{"compound": "the aqueous oxidation of the Si-Si bond of SiH2(SiH3)-SiH3 (a cluster model of silicon) by HO2⁻", "system": "no further explicit waters, etchant at 1 mol/L, multistep oxidation", "method": "ωB97M-V/SMD//B3LYP-D4", "remark": "this method missed its lab check; with so few waters the barrier may be far off", "gas-phase electronic contribution to the activation free energy at 25 °C [kJ/mol]": 23.5, "ΔΔG‡_solv (continuum model, 25 °C) [kJ/mol]": 14.9, "zero-point energy contribution to the Gibbs free energy of activation at 25 °C [kJ/mol]": -6.7, "finite-temperature enthalpy correction to the Gibbs free energy barrier (without ZPVE) at 25 °C [kJ/mol]": 0.7, "−TΔ‡S (25 °C) [kJ/mol]": -1.9}
{"compound": "reactant complex of the gas-phase protolysis Nb(N(CH3)2)5 + CH3CH(CH3)OH → Nb(CH3CH(CH3)O)(N(CH3)2)4 + HN(CH3)2", "system": "multiplicity = 1", "method": "r2SCAN-D4//ωB97X-D3(BJ)", "remark": "not checked against measurements", "enthalpy at 298 K with respect to the infinitely separated reactants [kJ/mol]": -27.1}
{"compound": "aluminium", "space_group": "Fm-3m", "system": "free-standing [111] nanowire (d = 2.41 nm), 199 atoms per period", "method": "PBEsol on rescaled r2SCAN geometries", "remark": "not checked against measurements", "energy per atom relative to the bulk crystal at 0 K [eV per atom]": 0.195, "excess energy normalized by the nominal surface area at 0 K [J m⁻²]": 1.17}
{"compound": "HfN", "space_group": "Fm-3m", "system": "free-standing 1.69 nm thick (111) film, 13 atomic layers, both faces Hf-terminated, 300 K, current along [10-1]", "method": "DFT-r2SCAN", "remark": "not checked against measurements; magnetic here, unlike the bulk, perhaps spuriously; functionals differ widely on its moments", "conductance per unit width in the ballistic limit [G₀/nm]": 13.4, "ballistic conductance per unit cross-sectional area [×10¹⁵ S/m²]": 0.616, "ballistic conductance per unit area relative to bulk": 0.533, "CRTA conductivity divided by the bulk value at identical τ": 0.286, "ratio of majority-spin to total ballistic conductance [%]": 45}
{"compound": "CH3CH2I* dissociation to C2H5* and I* on the Mo(110) surface with 2.3 preadsorbed EtCp ligands per nm²", "system": "surface cell area 1.75 nm²", "method": "rev-vdW-DF2", "remark": "this method missed its lab check on clean surfaces' barriers; the barrier may be too high, as the path starts above the reactants' lowest state; the barrier may be too low, as DFT didn't follow the whole path", "E_TS − E_IS, with the adsorbed reactant as initial state [eV]": 0.40, "transition-state energy relative to the separately adsorbed products [eV]": 2.28}
{"compound": "amorphous Ga2O3", "system": "O atom (of a hydroxyl; neighbours Ga at 1.88 Å (which has 4 O), Ga at 1.93 Å (5 O); H at 0.979 Å; 0.98 Å from the defect) at an O vacancy holding two H (charge +2; as one H on metal and a hydroxyl; the missing O was bonded to 3 Ga; nearest metals Ga at 1.9 Å, Ga at 2.3 Å, Ga at 2.5 Å, Ga at 2.7 Å and Ga at 2.9 Å)", "method": "DFT-r2SCAN", "remark": "not checked against measurements; a learned potential made the glass; without the cell's charged background, about 0.2 eV higher per unit of positive charge; with the core hole its sign may differ", "O 1s binding energy shift in the initial-state approximation, relative to the O mean in the pristine film [eV]": 1.27, "initial-state O 1s core-level shift (CLS) from the same atom's binding energy in the pristine structure [eV]": 1.26}
{"compound": "MgAl2O4 spinel", "space_group": "Fd-3m", "system": "Zr on Mg's site, with the pure elements as reservoirs", "method": "rev-vdW-DF2 with HSE06 band edges", "remark": "not checked against measurements", "defect formation energy with E_F halfway between the VBM and CBM [eV]": 0.41, "energetically most favorable charge state, Fermi level halfway between VBM and CBM [e]": 2}
{"compound": "amorphous AlOF", "system": "ligand transfer F* + SiHCl(CH3)2 → Cl* + SiHF(CH3)2, which hands Cl to a top Al atom (originally bonded to 4 F and 2 O), 1.39 nm² surface cell", "method": "ωB97M-V//r2SCAN+rVV10", "remark": "r2SCAN+rVV10 missed its lab check on barriers; a more strongly bound state lies off this path; one site of one small amorphous model; the starting site has a lower form", "overall barrier height with desorption, max(E_j − E_i) for state j after state i [eV]": 1.15}
{"compound": "SiO2 on the polar faces of Al0.25Ga0.75N", "system": "N dangling bond (backed by three Ga) with added H (charge +1; spin moment 1 μB; 0.4 Å into the Al0.25Ga0.75N from the interface at the N face (000-1) of Al0.25Ga0.75N; nearest its centre are H at 0.5 Å, N at 0.5 Å and Ga at 2.1 Å) in a stack", "method": "PBEsol on HSE06 geometries", "remark": "atoms' shifts narrowly missed their lab check; one small model of the interface; its carriers may lie in a trap of the stack's own", "mean defect-induced chemical shift of the nitrogen 1s binding energy (initial state, 3 atoms at 3.5 Å from the defect centre) [eV]": 0.38, "initial-state Ga 2p XPS shift produced by the defect at a single atomic site 3.6 Å from its center [eV]": 0.33}
{"compound": "W/Ti(0001) (single adatom, 1.5% biaxial compression)", "method": "DFT-PBEsol", "remark": "the program warned about an electronic state; functionals disagree on its spin", "nearest Ti neighbor distance in the transition-state geometry of the most favorable hop [angstrom]": 2.28, "adatom height at the transition state of the easiest hop, relative to the clean surface's outermost atom [angstrom]": 1.57, "absolute Hirshfeld spin moment of the adatom at the saddle point of the easiest hop [Bohr magnetons]": 0.00}
{"compound": "α-cristobalite SiO2(101) with a single-silanol density of 4.9 nm⁻²", "system": "band of the Mo-O stretch of O bonded to Mo (one mode per cell) at the reacting site before the step O-MoOCl3* + H2O → O-MoOCl2(OH)* + HCl (earlier: MoOCl4 binds at O-H and loses Cl as HCl), cell area 1.6 nm²", "method": "DFT-PBEsol", "remark": "not checked against measurements; rough, from few k-points", "I_IR per cell (in-plane, x + y) [km/mol]": 78}
{"compound": "β-Si3N4(10-10) functionalized with NH2 at 4.5/nm² and NH at 4.5/nm²", "system": "band of the antisymmetric N-H stretch of weakly hydrogen-bonded NH2 bonded to Si (one mode per cell) at the reacting site after the step N-H* + Hf(NMe2)4 → N-Hf(NMe2)3* + HNMe2, cell area 1.3 nm²", "method": "r2SCAN+rVV10", "remark": "the product may have lower forms", "d_avg of the bonds involved in the stretching mode [angstrom]": 1.016, "Cartesian force constant of the bonded pair projected onto the bond axis [eV/Å²]": 39.8, "length of the H···N hydrogen bond [angstrom]": 2.22}
{"compound": "disilicon dinitride oxide", "space_group": "Cmc2_1", "system": "vanadium atom occupying a silicon lattice site, lowest-energy configuration for each charge state", "method": "DD-r2SCAN", "remark": "not checked against measurements", "V_rel (q = +1, E_F = VBM) [Å3]": 2.1, "defect relaxation volume in charge state +1 at E_F = E_CBM [Å3]": 12.2, "strain derivative of the defect formation energy, dE_f/dε, for biaxial tension in the (001) plane, q = +1, E_F at the VBM [meV/%]": -38, "linear coefficient of E_f(ε) for uniaxial stress in the [100] direction, ε > 0 in tension, charge state +1, ε_F at the VBM [meV/%]": -12}
{"compound": "indium gallium oxide (amorphous, 1 In per 5 Ga)", "system": "Ga atom (bonded to 6 O; 3.95 Å from the defect) at interstitial H (charge -1; as H on metal; nearest metals Ga at 1.5 Å, In at 2.3 Å, Ga at 2.3 Å, Ga at 3.5 Å and Ga at 3.5 Å)", "method": "LAK on r2SCAN geometries", "remark": "such values missed their lab check; a learned potential made the glass; usually not the lowest form at this charge; includes a lasting rearrangement of the glass", "⁷¹Ga quadrupolar coupling constant C_Q [MHz]": 8.0}
{"compound": "a bilayer of H-MoSeTe (Te-Mo-Se from the bottom) on H-MoSeTe (Se-Mo-Te from the bottom) in AbA CbC stacking", "system": "sites lettered from the bottom, anions in capitals", "method": "rev-vdW-DF2", "remark": "not checked against measurements", "vacuum-aligned VBM (upper-side vacuum) [eV]": -5.715, "conduction band minimum relative to the top vacuum level [eV]": -4.519}
{"compound": "ruthenium monosilicide", "space_group": "Pm-3m", "system": "diffusion of interstitial vanadium", "method": "DFT-r2SCAN", "Bader charge on V at the saddle point [e]": 0.58, "m_V at the TS [Bohr magnetons]": 0, "relaxation volume at the saddle point [Å3]": 25.0, "shortest V-Ru interatomic distance at the saddle point [angstrom]": 2.10, "shortest V-Si interatomic distance at the saddle point [angstrom]": 2.11}
{"compound": "SiF3CH3* → CH3* + SiF3* on the Si-terminated HfSi(210) surface (b < c < a)", "method": "rev-vdW-DF2", "remark": "this method missed its lab check", "E_TS − E_IS, with the adsorbed reactant as initial state [eV]": 0.94, "apparent activation barrier, referenced to the gas-phase reactant [eV]": 0.38}
{"compound": "the reaction PtF6(g) + 1/2 B2H6(g) → Pt(s) + BF3(g) + 3 HF(g)", "method": "CCSD(T) with measured sublimation enthalpies", "change in enthalpy on reaction, ΔH, at 298 K [eV]": -14.91}
{"compound": "exchange reaction VOCl3(g) + Al(C2H5)3(g) → VO(C2H5)Cl2(g) + Al(C2H5)2Cl(g)", "method": "r2SCAN-D4//ωB97X-D3(BJ)", "remark": "not checked against measurements; a lower saddle may exist; one step's saddle wasn't found in DFT", "TS enthalpy at 298 K relative to separated reactants (singlet pathway, step 1 of 2) [kJ/mol]": -35.1}
{"compound": "threefold-coordinated Si atom with one dangling bond and three Si neighbours, near the interface between SiO2 and Si(001)", "system": "0.7 Å into the Si from interface 2, total charge +1, reaction: Si-H → bare Si + H on a nearby anion", "method": "r2SCAN + harmonic transition-state theory", "remark": "one path at one site in one model; only H's modes are counted; no tunnelling; the same calculation in HSE06 missed its lab check", "KIE (k_H/k_D) of the reverse reaction at 125 °C": 5.5, "KIE (k_H/k_D) of the reverse reaction at 400 °C": 2.9}
{"compound": "diamond cubic elemental silicon", "space_group": "Fd-3m", "system": "sulfur substitutional paired with a germanium substitutional (SSi–GeSi), total magnetic moment 1 μB for q = +1 and 0 μB for q = 0", "method": "HISS", "remark": "this method missed its lab check", "ε(0/+) − E_v [eV]": 1.30, "E_c − ε(0/+) [eV]": 0.11}
{"compound": "gallium zinc oxide (amorphous, 1 Ga per 1 Zn)", "system": "Ga atom (bonded to 4 O; 3.93 Å from the defect) at interstitial H (charge -1; as H on metal; nearest metals Zn at 1.7 Å, Ga at 1.8 Å, Zn at 3.1 Å, Zn at 3.2 Å and Ga at 3.2 Å)", "method": "DFT-r2SCAN", "remark": "such values missed their lab check; a learned potential made the glass; usually not the lowest form at this charge", "⁷¹Ga quadrupolar coupling constant C_Q [MHz]": 23.4, "EFG tensor asymmetry": 0.33}
{"compound": "hydrogen loss from adsorbed SiH2OCH(CH3)2 (SiH2OCH(CH3)2* → SiHOCH(CH3)2* + H*) on the Si/Ti-terminated C54-TiSi2(131) slab with bulk axes a < b < c", "method": "harmonic transition-state theory on optB88-vdW//rev-vdW-DF2", "remark": "the same calculation in rev-vdW-DF2 missed its lab check on barriers", "decadic logarithm of the forward rate coefficient in s⁻¹ at 200 °C": 6.3, "decadic logarithm of the forward rate coefficient in s⁻¹ at 300 °C": 7.6, "decadic logarithm of the forward rate coefficient in s⁻¹ at 400 °C": 8.5, "lg(k_rev/s⁻¹) at 300 °C, site-normalised, unit coverages": 7.9}
{"compound": "the gas-phase protolysis HfCl4 + CH3CH2OH → Hf(CH3CH2O)Cl3 + HCl", "method": "PW6B95-D3(BJ)//ωB97X-D3(BJ)", "remark": "the same calculation in ωB97M-V missed its lab check on activation energies", "activation enthalpy at 298 K relative to the separated reactants on the singlet surface [kJ/mol]": -2.8}